Calculations on BaMgGa4 in P6/mmm with DFT (r2SCAN) yield a near-Fermi-level density of states (DOS, window half-width ≈ 0.4 eV) of 0.439 states/eV per atom. With PET-OMat-S (machine-learned potential), we obtain for ordered CaS0.8Se0.2 in C2/m a ΔH_f of -2.13 eV/atom. With rev-vdW-DF2, we obtain for Ru_W in 2H-WS2 in P63/mmc (1 in 8) (remark: doubtful) a substitution energy of 3.01 eV. With DFT (r2SCAN), we obtain for Sc substituting for Hf (6-fold site) in Hf3Co4Ge2Si2 in C2/m (1 in 9) an a of 7.486 Å, a b-axis length of 12.73 Å, a c-axis lattice parameter of 3.744 Å, an avg. dopant–NN distance (6 neighbors) of 2.712 Å and a per-atom volume change ΔV/V_0 of 0.191 %. With HISS, we obtain for the (110) NaTaN2 surface in I-42d (15.0 Å film) an electron affinity χ of 2.34 eV. With hybrid DFT (HSE06), we obtain for Ta_Y (14-fold site) in Y5Ir3 in P63/mcm (1 in 20) a substitution energy of 0.80 eV. In experiments on BaCrO4 (Pnma), the band gap is 2.6 eV. Calculations on BaCrO4 in I41/a with hybrid DFT (HSE06) yield a calculated largest eigenvalue gap in the neighborhood of the Fermi level of 4.209 eV and a calculated energy of the lowest unoccupied state relative to the highest occupied state of 4.209 eV. Calculations on Nb substituting for Ru in B2 RuAl in Pm-3m (1 in 16) with DFT (PBEsol) yield a near-Fermi-level density of states (DOS, window half-width ≈ 0.4 eV) of 0.611 states/eV per atom. Calculations on the (11-20) LaAu2ZnAl2 surface in P-3m1 (8.8 Å film) with DFT (r2SCAN) yield a vacuum work function of 3.98 eV. With DFT (r2SCAN), we obtain for a neutral Se-on-Te antisite (site 4 of 4) in Hg3Zn2SeTe4 in Imm2 (30-atom cell, from the pure elements) an E_f of -0.25 eV. Calculations on the (001) Pb2CdTe3 surface in Immm (6.6 Å film) with HISS yield an electron affinity χ of 4.23 eV. With MACE-MPA-0 (machine-learned potential), we obtain for Al_Te (6-fold site) in Te4O9 in R-3 (1 in 8) (remark: doubtful: it includes the strain energy of another functional's geometry) a substitution energy of -1.88 eV. Calculations on the (010) Pt5Cu7 surface in C2/m (12.1 Å film) with BEEF-vdW yield a near-Fermi-level density of states (DOS, window half-width ≈ 0.2 eV) of 0.599 states/eV per atom. With hybrid DFT (HSE06), we obtain for Hf3Zr3GaSb2 in P-62m a near-Fermi-level density of states (DOS, window half-width ≈ 0.2 eV) of 0.275 states/eV per atom. Calculations on MgTi2O4 in Cmcm with DFT (PBEsol) (remark: doubtful: the average over energy may be far from the value at the Fermi level itself, and can even change the other way) yield a near-Fermi-level density of states (DOS, window half-width ≈ 0.4 eV) of 0.409 states/eV per atom. With hybrid DFT (HSE06), we obtain for Y_Ba (site 2 of 2) in Ba3Hf2BiO9 in P-3 (1 in 9) (remark: doubtful: the average over energy may be far from the value at the Fermi level itself, and can even change the other way) a near-Fermi-level density of states (DOS, window half-width ≈ 0.4 eV) of 0.173 states/eV per atom.